formula; symmetry; case; functional; ionization potential [eV]; lab value
BaC₄O₄; I4/mcm, no. 140; (310) facet, O (out of CO₂) termination above half a plane of Ba, CO (out of CO₂) and C, from the bulk band edges; HSE06 hybrid DFT; 5.89; -
wurtzite-derived Zn₃WN₄; -; (001) facet, N termination above Zn₃W, from the bulk band edges; HSE06 hybrid DFT; 8.24; -
Ca₂BiO₄; Fd-3m, no. 227; (311) facet, O (out of 4 O) termination above half a plane of Ca, 3 O (out of 4 O) and Bi, from the bulk band edges; r2SCAN meta-GGA; 4.36; -
double perovskite Ba₂ZnMoO₆; -; (100) facet, ZnMoO₄ termination above O, from the bulk band edges; HSE06 hybrid DFT; 7.75; -
Ca₃La₂Si₄; P2₁/c, no. 14; (100) facet, Si termination above La, from the bulk band edges; r2SCAN meta-GGA; 4.49; -
ε-GaTe; -; (0001) facet, Te termination above Ga, from the bulk band edges; r2SCAN+rVV10; 4.66; GaTe (C2/m): ionisation energy 4.95 eV
MgZn₃S₄; I-42m, no. 121; (110) facet, Zn₂S₂ termination above MgZnS₂, from the bulk band edges; r2SCAN meta-GGA; 6.64; -
SrCuAs; P63/mmc; (10-11) surface, ending in half a plane of Sr over Cu, from the bulk band edges; HSE06 hybrid DFT; 2.25; -
TiV₂O₄; Fd-3m, no. 227; (111) facet, half a plane of V termination above 4 O, from the bulk band edges; HSE06 hybrid DFT; 3.39; -
PbBiVO₅; C2/m, no. 12; (110) facet, Bi termination above O, from the bulk band edges; r2SCAN meta-GGA; 5.39; -
Sr5CaSe6; C2/m; (131) surface, ending in Sr5CaSe6 over Sr5CaSe6, from the bulk band edges; HSE06 hybrid DFT; 5.06; -
LiGaSi₂O₆ clinopyroxene; C2/c, no. 15; (110) facet, O termination above GaO, from the bulk band edges; HSE06 hybrid DFT; 9.29; -